With RPBE//rev-vdW-DF2, we obtain for bond scission in SiF4* giving SiF3* + F* on Si-terminated tetragonal MoSi2(112) after adsorption of an additional 7.3 Si atoms nm⁻² (1.24 nm² of surface per periodic cell) (remark: the search may have missed a lower arrangement of the layer; the reactant is unbound in this method, so this means little) an activation barrier relative to the adsorbed reactant of 0.96 eV.
With transition-state theory on optB88-vdW//r²SCAN+rVV10, we obtain for the reaction O-H* + Hf(NMe2)4 → O-Hf(NMe2)3* + HNMe2 (Hf(NMe2)4 = tetrakis(dimethylamido)hafnium) at a full inhibitor layer of benzotriazole (bound by benzotriazole + OH* → C6H4N3* + H2O; 2.1 per nm²) on amorphous SiO2 with 4.1 OH per nm² (1.45 nm² cell, gas at 10 Pa) (remark: not checked against measurements; one patch of a glass that a learned potential made; the slab has a lower form; with estimated vibrations) an Ea(from adsorbed state, 250 °C) in the Arrhenius rate law of 0.63 eV, a log k (base 10, k in s⁻¹) for the surface reaction from the adsorbed state at 250 °C of 4.5, a log10(k_rev/s⁻¹) at 250 °C of -3.5, an Ea for desorption of the gaseous product (Arrhenius, 250 °C) of 0.64 eV, a log10 of the desorption rate constant of the gaseous product in s⁻¹ at 250 °C of 10.0 and a log10 of the reactive sticking coefficient at 250 °C of -3.8.
Calculations on a shorted capacitor of wurtzite Al0.67Sc0.33N (0001) between Pt(111) electrodes (8 cation planes thick, ordered alloy with zigzag chains of the rarer cation, fcc Pt strained to fit the film, abrupt single-domain model) with PBEsol on r²SCAN+rVV10 geometries (remark: the same calculation in r2SCAN+rVV10 missed its lab check; includes any change in the interface's bonding) yield an electron barrier with polarization pointing away from the electrode minus that with it pointing toward the electrode of -0.33 eV.
With B3LYP-D4/C-PCM with no outer waters, we obtain for aqueous [NbO(NO3)(OH)2(H2O)2] (distorted octahedral, singlet, ligand bound by 1 O; ligand, in any protonation state: nitrate) a maximum harmonic vibrational wavenumber of 3804 cm⁻¹.
With DFT (PBEsol), we obtain for substitutional Cr in face-centered cubic Ir (remark: this method missed its lab check) an elastic dipole P, with Pij = P δij (positive for expansion of the host) of -6.2 eV.
Calculations on the reaction HCl(g) → HCl(surface, split or whole) on rearranged form of amorphous Al2O3 with OH, after adsorbing 3.6 HCl per nm² (1.11 nm² cell) with r²SCAN+rVV10 (remark: not checked against measurements; a rebuilt layer, which a real surface needn't reach; one patch of a glass that a learned potential made) yield a mean energy of reaction for building up this coverage from zero of -1.24 eV and an interval-averaged reaction energy (coverage from 1.8/nm² to the current coverage) of -1.09 eV.
Calculations on Y-substituted wurtzite Zn0.67Mg0.33O (cation-site fraction 8.33%) with compensating cation vacancies (cation-site fraction 4.17%) (stress-free, Zn26Mg16Y4O48 SQS supercell, one configuration, monodomain) with DFT (PBEsol) (remark: the same calculation in r2SCAN+rVV10 missed its lab check) yield a piezoelectric charge coefficient (d33) of 22.2 pm/V, a piezoelectric charge coefficient (d31) of -10.3 pm/V, a piezoelectric charge coefficient (d15) of -14.4 pm/V and a film piezoelectric modulus d33,f under substrate clamping, along c of 9.68 pm/V.
With r²SCAN+rVV10, we obtain for the reaction GeH3SiH3(g) → GeH2SiH3* + H* (dissociative adsorption) at the two atoms of one dimer (bare Si and bare Si) on adsorbate-free Si(001)-(2 × 1) (calculated in a cell of 2.36 square nanometers) an outward dipole moment of the cell at the transition state relative to the unreacted surface of 0.43 e Å, a transition-state Hirshfeld charge of the reacting germanium atom of 0.24 e, a transition-state Hirshfeld charge of the reacting hydrogen atom of -0.06 e and a change in the cell's outward dipole (with the products adsorbed, from the surface before the step) of 0.31 e Å.
With optB88-vdW//r²SCAN+rVV10, we obtain for H2 adsorbed on non-crystalline TiO2 with 4.1 OH groups per square nanometre and Ru(CO)3(tmm·H) grafted onto O by reaction of Ru(tmm)(CO)3 with a surface O-H group (cell footprint 1.46 nm²) (remark: not checked against measurements; one patch of a glass that a learned potential made) an E_ads of the molecule (negative = bound) of -0.10 eV.
With hybrid DFT (HSE06), we obtain for hydrogen interstitial in melt-quenched amorphous InGaZnO4 (270 K/ps) (168-atom model no. 7) (remark: a learned potential made the glass; the activation energy is too high, to judge by measurements) a migration energy for long-range transport measured from the global-minimum site, charge state +1 of 1.40 eV.
With HSE06 ΔSCF, we obtain for a Si atom (bonded to 1 O at 1.64 Å and 3 Si at 2.30 to 2.37 Å; bonded to the added O; 0.8 Å into the Si from the interface) at a Si dangling bond (backed by three Si, a centre of the Pb family) with added OH (charge 0; 0.3 Å into the Si from the interface) in a stack of model 3 of the SiO2/Si(001) interface (remark: atoms' shifts narrowly missed their lab check; one small model of the interface; includes a wider rearrangement of the stack; atoms move off their sites; the frozen core made Si's shifts 12% too large in test molecules) a Si 2p XPS chemical shift from the mean binding energy inside the defect-free silicon of 0.55 eV.
Calculations on the reaction cyclo[C(CH)CH(O)CHCCCH]* → CHCCHCCCHCHO* on Ru(10-11) with RPBE//rev-vdW-DF2 yield an activation barrier relative to the adsorbed reactant of 0.98 eV.
With r²SCAN on r²SCAN+rVV10 geometries, we obtain for a free-standing (101) film of 8 cation layers cut from polar orthorhombic (Pca21) HfO2 (polar axis c, with 1 × (O added as a peroxide) on each face per 36 Å² cell) (remark: not checked against measurements; includes the effect of the field from its faces' net charge; it may have no barrier to the lower form; only metastable) a surface excess energy per unit area relative to the parent crystal and gaseous O2 at 0 K, averaged over both sides of 2.099 J/m^2, an energy above the monoclinic bulk (space group P21/c), with O2 referenced to the free molecule at 0 K of 657.8 meV per cation and an energy of the peroxide-bearing film minus that of the bare film and the O2 consumed, per added O of 0.003 eV.
With r²SCAN+rVV10 + harmonic transition-state theory on rescaled r²SCAN geometries and vibrations, we obtain for H migration by the interstitial mechanism in W (Pm-3n) (no tunneling) (remark: the same calculation in r2SCAN missed its lab check on activation energies) a log10 diffusivity (m²/s, T = 100 °C) of -10.7, a log10 diffusivity (m²/s, T = 400 °C) of -8.8, a log10 diffusivity (m²/s, T = 800 °C) of -8.0, an Arrhenius activation energy Ea of diffusion at 400 °C of 0.30 eV and a base-10 logarithm of the Arrhenius prefactor for diffusion in m²/s at 400 °C of -6.6.
Calculations on near-interface O vacancy in Si4O5N2/Si(001) (2-coordinated site (all Si) in amorphous Si4O5N2, 1.3 Å away from interface 2) with hybrid DFT (HSE06) (remark: one site in one model) yield a total spin magnetization in charge state 0 of 0.00 μB and a d(Si–Si), shortest across the vacancy in the 0 charge state of 2.37 Å.
Calculations on interstitial B in zinc-blende SiGe (F-43m) (an ordered alloy, net spin 0 μB at charge +1 and 1 μB at charge 0, in a metastable form at charge 0) with hybrid DFT (HSE06) (remark: one charge is never the lowest (negative U); from an extrapolated curve; such values missed their lab check) yield a Franck–Condon relaxation energy in charge state 0 after a vertical transition from charge state +1 of 0.13 eV and a Huang–Rhys factor on the q = 0 potential energy surface, starting from the q = +1 structure of 7.4.
Calculations on the gas-phase dissociative electron attachment e⁻ + TaF5(NH3) → TaF4(NH3) + F⁻ with B2GP-PLYP-D3(BJ)//ωB97X-D3(BJ) (remark: not checked against measurements) yield a thermochemical threshold at 0 K of 3.01 eV.
With DFT-LDA, we obtain for HfO2 with the monoclinic P21/c structure and dual cation substitution by Y (6.25%) and Ta (6.25%) (zero pressure, one Hf28Y2Ta2O64 SQS) (remark: not checked against measurements) a smallest of the three pseudocubic lattice parameters of 5.058 Å, a middle pseudocubic lattice parameter of 5.153 Å and a longest pseudocubic lattice constant of 5.219 Å.
Calculations on the reaction cyclo[C(CH2CH3)CH2CH2CHCH]* → EtCpH* + H* on Rh(111) (EtCpH: 1-ethylcyclopentadiene) with optB88-vdW//rev-vdW-DF2 (remark: not checked against measurements) yield an energy of reaction with all species adsorbed separately of -0.34 eV.
With detailed balance with unit sticking on r²SCAN+rVV10//rev-vdW-DF2, we obtain for adsorbed MoOF3 on Mo(321) (remark: the same calculation in rev-vdW-DF2 missed its lab check on binding energies) a log10 of the thermal desorption rate constant k_des in s⁻¹ at 200 °C of -41.9, a log10 of the thermal desorption rate constant k_des in s⁻¹ at 300 °C of -31.2 and a log10 of the thermal desorption rate constant k_des in s⁻¹ at 400 °C of -23.7.
With LAK on r²SCAN geometries, we obtain for a Zn atom (bonded to 4 O; 1.99 Å from the defect) at an O vacancy (charge +2; the missing O was bonded to 1 In and 3 Zn; nearest metals Zn at 2.0 Å, Zn at 2.2 Å, In at 2.4 Å, Zn at 2.7 Å and Zn at 3.3 Å) in amorphous In-Zn oxide (In:Zn = 1:2) (remark: such values missed their lab check; a learned potential made the glass; includes a lasting rearrangement of the glass) a ⁶⁷Zn quadrupole coupling constant (C_Q) of 44.7 MHz.
Calculations on a Si atom (in SiH3; bonded to 3 H, and to 2 Si and 2 Ti of the surface) of reacted Si2H6 (split into 2 × SiH3 (on Si and Ti)) on bare C54-phase TiSi2(001) (at a coverage of 0.64/nm²) with r²SCAN+rVV10 (remark: the thin slab distorts; the surface is metastable, as it has a lower form; other products may be lower) yield a smallest bond length d(Si–H) of 1.48 Å, a max. Si-H bond distance of 1.71 Å, a shortest bond length Si-Si (to the surface) of 2.34 Å, a longest bond length Si-Si (to the surface) of 2.36 Å, a d_min(Si_ads–Ti_surf) of 2.80 Å and a max. Si-Ti bond length (adsorbate-substrate) of 2.99 Å.
With ωB97M-V//ωB97X-D3(BJ), we obtain for gaseous Zn(CH2SiMe3) (name: (trimethylsilylmethyl)zinc) (remark: not checked against measurements) an adiabatic electron affinity of 1.09 eV.
Calculations on an ordered monolayer of the carboxylic acid C12H24O2 (R-COOH → RCOO* + ½ H2, R = undecyl) on Cu(111) (clean surface) with r²SCAN+rVV10 on rev-vdW-DF2 geometries (remark: not checked against measurements; a small difference, which magnifies errors) yield an incremental reaction energy per added molecule (3.64 → 4.55 nm⁻², negative if exothermic) of -1.8 eV and an incremental reaction energy per added molecule (4.55 → 5.21 nm⁻², negative if exothermic) of -1.9 eV.